compound	case	theory	remark	result
a-Ta2O5 surface, OH coverage 4.7 nm⁻²	reaction O-H* + O-AlCl2* → (O)2AlCl* + HCl (later ligand exchange; following O-H* + AlCl3 → O-AlCl2* + HCl; the grafted Al is bonded to one O and two OH of the surface), slab model with a 1.27 nm² lateral cell	HSE06-D3(BJ)//r²SCAN+rVV10	r2SCAN+rVV10 missed its lab check on barriers; one patch of a glass that a learned potential made	activation energy 1.14 eV; reverse activation energy from the adsorbed products 0.01 eV; overall energy barrier including desorption (largest rise from any state to a later one) 1.47 eV
clean Ge(001)-(2×1)	reaction B2H6(g) → BH3* + BH3* (dissociative adsorption; the two halves go to neighbouring atoms of two dimers in one row) at whichever two nearby dimer atoms give the lowest path (bare Ge and bare Ge), slab model with a 2.56 nm² lateral cell	HSE06-D3(BJ)//r²SCAN+rVV10	r2SCAN+rVV10 missed its lab check on barriers	activation energy from an intermediate 1.15 eV; transition state energy with respect to the isolated reactants 0.49 eV; backward reaction barrier 0.58 eV; overall energy barrier (largest rise from any state to a later one) 1.15 eV
CaF2 surface with (111) orientation	ligand transfer F* + HCl → Cl* + HF, which hands Cl to a top Ca atom (originally bonded to 7 F), periodic surface cell, 1.52 nm² in area	rev-vdW-DF2//r²SCAN+rVV10	r2SCAN+rVV10 missed its lab check on barriers; a higher saddle may lie on the way	E(TS) − E(adsorbed state) 0.13 eV; TS energy relative to separated reactants -0.20 eV; reverse activation energy from the adsorbed products 0.28 eV
ScF3(100), fivefold site	ligand transfer F* + SiHCl(CH3)2 → Cl* + SiHF(CH3)2, which hands Cl to a top Sc atom (originally bonded to 5 F), periodic surface cell, 1.62 nm² in area	rev-vdW-DF2//r²SCAN+rVV10	r2SCAN+rVV10 missed its lab check on barriers; a lower path may exist	E(TS) − E(adsorbed state) 0.72 eV; TS energy relative to separated reactants -0.12 eV; reverse activation energy from the adsorbed products 0.68 eV
Si(110) with H termination away from the reaction site	reaction I* + H* → HI(g) (recombinative desorption) at two top atoms that face each other across a trough (Si-I and Ge-H), slab model with a 1.25 nm² lateral cell	r²SCAN+rVV10	this method missed its lab check on barriers; no saddle was found	activation energy 2.89 eV
α-cristobalite SiO2(101) slab terminated by 4.9 single Si–OH groups per nm² of surface	etch step (*O)3SiCl + HF(g) + H2O(g) → (*O)3SiF + HCl(g) + H2O(g) (HF replacing Cl, with H2O as the proton's relay), simulation box with 1.63 nm² in-plane area	r²SCAN+rVV10	this method missed its lab check on barriers	E_act (adsorbed reactants → TS) 1.09 eV
mono-F-terminated Si(100)-(2×1) (one F bonded to each dimer atom)	etch step (*Ge)2(*GeF)SiF + F(g) → (*Ge)(*GeF)SiF2 + *Ge• (F• breaking the Si-Ge back bond, from the Si side; Ge in place of three of the site's Si neighbours), periodic surface cell, 1.18 nm² in area	r²SCAN+rVV10	this method missed its lab check on barriers; no saddle was found; semilocal DFT tends to lower or remove radicals' barriers	activation barrier relative to the initial state 0.00 eV
hydroxylated anatase TiO2(001) with 4.7 terminal OH/nm²	reaction O-H* + Ta(NMe2)5 → O-Ta(NMe2)4* + HNMe2 (first ligand exchange), slab model with a 1.28 nm² lateral cell	r²SCAN+rVV10	this method missed its lab check on barriers; no saddle was found; the barrier from the intact adsorbed state is unknown	activation barrier from the start of the path 0.00 eV; overall energy barrier including desorption (largest rise from any state to a later one) 0.83 eV
SnF4 surface with (001) orientation	ligand transfer F* + TiCl4 → Cl* + TiFCl3, which hands Cl to a top Sn atom (originally bonded to 6 F; already with 2 Cl in place of as many F), periodic surface cell, 1.65 nm² in area	RPBE//r²SCAN+rVV10	r2SCAN+rVV10 missed its lab check on barriers; a higher saddle may lie on the way; a lower path may exist	E(TS) − E(adsorbed state) 0.59 eV; TS energy relative to separated reactants 0.98 eV; reverse activation energy from the adsorbed products 0.06 eV; overall barrier including desorption (largest rise from any state to a later one) 0.98 eV
CoCl2 (10-14) with one CoCl2 unit added	ligand transfer Cl* + Al(CH3)3 → CH3* + AlCl(CH3)2, which hands CH3 to the added Co atom (originally bonded to 4 Cl), periodic surface cell, 1.49 nm² in area	rev-vdW-DF2//r²SCAN+rVV10	r2SCAN+rVV10 missed its lab check on barriers; a higher saddle may lie on the way; a lower path may exist; the products lie above the transition state; the saddle covers only part of the step	E(TS) − E(adsorbed state) 0.23 eV; TS energy relative to separated reactants -0.68 eV; overall barrier including desorption (largest rise from any state to a later one) 1.19 eV
β-Si3N4(0001) with 6.0 Si-H and 6.0 NH per nm²	etch step (*N)2(*NH)SiH + HCl(g) → (*N)(*NH)SiHCl + *NH (HCl breaking the Si-N back bond (to *N)), simulation box with 1.50 nm² in-plane area	HSE06-D3(BJ)//r²SCAN+rVV10 with a CCSD(T) cluster correction	r2SCAN+rVV10 missed its lab check on barriers	E_act (adsorbed reactants → TS) 1.34 eV; barrier height relative to the separated reactants 1.06 eV; ΔE‡_rev 0.08 eV
β-ZrF4(100) plus one ZrF4 formula unit	ligand transfer F* + Si(CH3)3(NMe2) → NMe2* + SiF(CH3)3, which hands NMe2 to the added Zr atom (originally bonded to 6 F), periodic surface cell, 1.54 nm² in area	r²SCAN+rVV10	this method missed its lab check on barriers; a lower path may exist	E(TS) − E(adsorbed state) 1.17 eV; TS energy relative to separated reactants -0.29 eV; reverse activation energy from the adsorbed products 0.90 eV; overall barrier including desorption (largest rise from any state to a later one) 1.26 eV
clean GaSb(110)	reaction H2O(g) → OH* + H* (dissociative adsorption; OH goes to the Ga atom and H to the Sb atom) at two bonded surface atoms (bare Ga and bare Sb), 1.58 nm² cell	RPBE//r²SCAN+rVV10	r2SCAN+rVV10 missed its lab check on barriers	barrier height referenced to the adsorbed state 1.42 eV; transition state energy with respect to the isolated reactants 1.09 eV; backward reaction barrier 0.65 eV
otherwise H-terminated (111) face of diamond	reaction BH2* → BH* + H* (decomposition of an adsorbed fragment; the group's H moves to a surface C atom that is two bonds from its site) at two neighbouring top atoms (C-BH2 and bare C), simulation box cross-sectional area: 0.88 nm2	r²SCAN+rVV10	this method missed its lab check on barriers	activation energy 0.95 eV; ΔE‡_rev 0.83 eV
a-Si2N2O (1.7 NH2 nm⁻², 3.4 OH nm⁻², 3.4 NH nm⁻²)	etch step (*NH)2(*O)Si(OH) + HF(g) + NH3(g) → (*NH)2SiF(OH) + *OH + NH3(g) (HF breaking the Si-O back bond, with NH3 as the proton's relay), fourfold-coordinated Si, initially 1.62/1.66 Å from its O neighbors and 1.70/1.73 Å from its N neighbors, 1.66 Å bond dissociates, 1.18 nm² simulation cell	r²SCAN+rVV10	this method missed its lab check on barriers; a higher saddle may lie on the way; a proton is already shared or passed in the adsorbed state; its edge-sharing tetrahedra may be unusually reactive; one patch of a glass that a learned potential made; one site of one small amorphous model; the surface is metastable, as it has a lower form	E_act (adsorbed reactants → TS) 1.39 eV
clean In0.5Ga0.5As(110) surface	etch step HF(g) → F (on 1 Ga) + H (on 1 As) (HF splitting its H-F bond, starting over Ga and As), simulation box with 1.46 nm² in-plane area	RPBE//r²SCAN+rVV10	not checked against measurements; the alloy is an ordered stand-in	E_act (adsorbed reactants → TS) 0.32 eV; barrier height relative to the separated reactants 0.10 eV; ΔE‡_rev 0.42 eV
hydroxylated α-Al2O3(0001) surface with 15.3 nm⁻² of bridging OH	reaction O-H* + (O)2Zr(NMe2)2* → (O)3Zr(NMe2)* + HNMe2 (later ligand exchange; following O-H* + Zr(NMe2)4 → O-Zr(NMe2)3* + HNMe2 and then O-H* + O-Zr(NMe2)3* → (O)2Zr(NMe2)2* + HNMe2; the grafted Zr is bonded to two O and one OH of the surface), simulation box cross-sectional area: 1.37 nm2	rev-vdW-DF2//r²SCAN+rVV10	r2SCAN+rVV10 missed its lab check on barriers	activation energy 0.04 eV; reverse activation energy relative to the adsorbed products 0.94 eV; overall energy barrier including desorption (largest rise from any state to a subsequent one) 0.97 eV
clean Ge(001)-(2×1)	reaction SnH4(g) → SnH3* + H* (dissociative adsorption; SnH3 goes to the Ge atom and H to the Sn atom) at neighbouring atoms of two dimers in one row (bare Ge and bare Sn), slab model with a 2.56 nm² lateral cell	r²SCAN+rVV10	this method missed its lab check on barriers; a barrierless path may exist; a lower path may exist; may be too high, as neighbouring dimers tilt alike at a saddle	barrier height referenced to the adsorbed state 0.81 eV; transition state energy with respect to the isolated reactants 0.29 eV; backward reaction barrier 0.32 eV
hydroxylated m-ZrO2(-111) with 4.5 bridging OH groups per nm²	reaction O-H* + O-ZrBr3* → (O)2ZrBr2* + HBr (later ligand exchange; following O-H* + ZrBr4 → O-ZrBr3* + HBr; the grafted Zr is bonded to two O and one OH of the surface), slab model with a 1.33 nm² lateral cell	rev-vdW-DF2//r²SCAN+rVV10	r2SCAN+rVV10 missed its lab check on barriers; may be largely strain; the saddle may be that of another motion	activation energy from an intermediate 1.81 eV; E_b,rev from an intermediate state 1.49 eV; overall energy barrier including desorption (largest rise from any state to a later one) 2.18 eV
hydroxylated In2O3 (bixbyite) (111), 3.4 bridging OH/nm^2	reaction O-H* + SiH3(NiPr2) → O-SiH3* + HNiPr2 (first ligand exchange), slab model with a 1.78 nm² lateral cell	HSE06-D3(BJ)//r²SCAN+rVV10	r2SCAN+rVV10 missed its lab check on barriers; a barrierless path may exist; a lower path may exist; the saddle may be that of another motion	barrier height referenced to the adsorbed state 0.35 eV; transition state energy with respect to the isolated reactants -0.59 eV; reverse activation energy from the adsorbed products 0.80 eV
amorphous Si4O5N2	reaction Si-N + HCl → Si-Cl + H-N of one molecule with one Si-N bond, at the bond with the lowest transition state found	r²SCAN on r²SCAN+rVV10 geometries	barely checked against measurements; a learned potential made the glass; probably about 0.2 eV too low, to judge by coupled cluster on molecules; the attacked bond doesn't fully break	E_a (from the molecule's lowest state next to the bond) 0.05 eV
otherwise clean GaN(10-10)	reaction Ga(CH3)3(g) + NH2* → NH(Ga(CH3)2)* + CH4(g) (exchange with a surface group; the two bonds swap partners) at a surface Ga atom, a neighbouring N bears H, 1.32 nm² cell	r²SCAN+rVV10	not checked against measurements; a higher saddle may lie on the way; the saddle covers only a later part of the step	activation barrier from the start of the path 1.50 eV; transition state energy with respect to the isolated reactants -1.50 eV
LaAlO3 glass	reaction Al-O + H2 → Al-H + H-O of one molecule with one Al-O bond, scission of one typical 1.76 Å bond, first shell of attacked Al: 4 O, of departing O: 2 Al + 1 La, O-centered angles involving this bond 113° and 125°	r²SCAN+rVV10	barely checked against measurements; a learned potential made the glass; other bonds change too; probably about 0.2 eV too low, to judge by coupled cluster on molecules; the search is unsure in glasses with a metal; includes the molecule's move from another atom, where it may react more easily; the attacked bond doesn't fully break	E_a (from the molecule's lowest state next to the bond) 1.24 eV
H-covered InN(0001)	reaction In(CH3)3(g) + H* → In(CH3)2* + CH4(g) (exchange with a surface group; the molecule's C atom bonds to the surface group's H atom, and the rest of the molecule stays on the surface) at a surface In atom, H on three top atoms in four, 1.30 nm² cell	rev-vdW-DF2//r²SCAN+rVV10	not checked against measurements; a carrier lies partly on the slab's underside; other bonds change too	activation barrier from the start of the path 1.41 eV; transition state energy with respect to the isolated reactants 0.07 eV
As2Se3 glass	reaction As-Se + HCl → As-Cl + H-Se of one molecule with one As-Se bond, at one 2.4 Å bond picked as typical, with the attacked As bonded to 3 Se, and the leaving Se to 1 Se and 1 As at an angle of 97° to the bond	r²SCAN+rVV10	barely checked against measurements; a learned potential made the glass; other bonds change too; probably about 0.2 eV too low, to judge by coupled cluster on molecules; the highest of 2 saddles	E_a (from the molecule's lowest state next to the bond) 1.30 eV
Hf2Si2O5N2 glass	reaction Si-O + NH3 → Si-NH2 + H-O of one molecule with one Si-O bond, average of 3 typical bonds	r²SCAN on r²SCAN+rVV10 geometries	barely checked against measurements; a learned potential made the glass; probably about 0.2 eV too low, to judge by coupled cluster on molecules; the search is unsure in glasses with a metal; a higher saddle may lie on the way; includes the molecule's move from another atom, where it may react more easily; at some sites a higher saddle may lie on the way	E_a (from the molecule's lowest state next to the bond) 1.97 eV
GaAs(110) surface with every top-layer Ga capped by one OH and every top-layer As capped by one H	reaction O-H* + AlMe3 → O-AlMe2* + CH4 (first ligand exchange), slab model with a 1.35 nm² lateral cell	rev-vdW-DF2//r²SCAN+rVV10	r2SCAN+rVV10 missed its lab check on barriers	barrier height referenced to the adsorbed state 0.75 eV; transition state energy with respect to the isolated reactants -0.64 eV; reverse activation energy from the adsorbed products 2.04 eV
hydroxylated hexagonal La2O3(0001) (10.0 OH nm⁻²)	reaction O-Ta(NMe2)4* + H2O → O-Ta(NMe2)3(OH)* + HNMe2 (co-reactant's ligand exchange; following O-H* + Ta(NMe2)5 → O-Ta(NMe2)4* + HNMe2; the grafted Ta is bonded to one O of the surface), slab model with a 1.20 nm² lateral cell	HSE06-D3(BJ)//r²SCAN+rVV10	r2SCAN+rVV10 missed its lab check on barriers; a higher saddle may lie on the way; the barrier may be largely the molecule's release from another site	barrier height referenced to the adsorbed state 0.94 eV; transition state energy with respect to the isolated reactants 0.13 eV; reverse activation energy from the adsorbed products 1.10 eV
Co(0001) + 1.2 F nm⁻² (terrace)	etch step *CoF + *F → CoF2(g) (the Co is an adatom, and takes F from the terrace), periodic surface cell, 0.84 nm² in area	rev-vdW-DF2//r²SCAN+rVV10	not checked against measurements	activation barrier relative to the initial state 0.40 eV
GaP(001)-(2×4) with mixed dimers and no other adsorbates	reaction AsH2C(CH3)3(g) + Cl* → AsHC(CH3)3* + HCl(g) (exchange with a surface group; the molecule's H atom bonds to the surface group's Cl atom, and the rest of the molecule stays on the surface) at a surface Ga atom, an adjacent P capped with H, A_cell = 2.36 nm²	HSE06-D3(BJ)//r²SCAN+rVV10	not checked against measurements; the barrier may be largely the molecule's release from another site	E_act (adsorbed reactants → TS) 1.17 eV; E_TS relative to the separated reactants -0.10 eV; reverse activation energy relative to the adsorbed products 0.24 eV; overall energy barrier including desorption (largest rise from any state to a subsequent one) 1.39 eV
fluorinated wurtzite ZnO(10-10), with 11.9 F per nm²	ligand transfer F* + SiHCl3 → Cl* + SiHFCl2, which hands Cl to a top Zn atom (originally bonded to 4 F and 1 O), 1.34 nm² cell	HSE06-D3(BJ)//r²SCAN+rVV10	r2SCAN+rVV10 missed its lab check on barriers; a higher saddle may lie on the way; the saddle covers only a later part of the step; the surface is metastable, as it has a lower form	E(TS) − E(adsorbed state) 0.57 eV; TS energy relative to separated reactants 0.02 eV
hydroxylated m-HfO2(-111) surface with 2.3 nm⁻² terminal and 2.3 nm⁻² bridging OH	reaction O-BCl2* + H2O → O-BCl(OH)* + HCl (co-reactant's ligand exchange; following O-H* + BCl3 → O-BCl2* + HCl; the grafted B is bonded to two O of the surface), simulation box cross-sectional area: 1.31 nm2	rev-vdW-DF2//r²SCAN+rVV10	r2SCAN+rVV10 missed its lab check on barriers; the barrier may be largely the molecule's release from another site; the reference surface relaxed to a lower form	E_act (adsorbed reactants → TS) 1.58 eV; E_TS relative to the separated reactants 0.43 eV